Computed values

Formula; Symmetry; Case; Functional; Remark; Result
Nb; Im-3m; Al on Nb's site next to a vacancy of Nb, in the lowest form on its migration path; PBEsol; "a rival form or path lies close; this method missed its lab check"; "P_min, lowest principal value of the elastic dipole tensor Pij (P > 0 for expansion) -12.9 eV; intermediate principal elastic dipole component (sign convention: positive = expansive) -12.9 eV; maximum eigenvalue of the elastic dipole tensor Pij (positive = expansive) -9.3 eV"
gas-phase reaction Cu(acac)(PF3) → Cu(acac) + PF3; -; acac: acetylacetonato; r²SCAN-D4//PBE0-D3(BJ); this method missed its lab check; bond dissociation enthalpy, ΔH_298 174.9 kJ/mol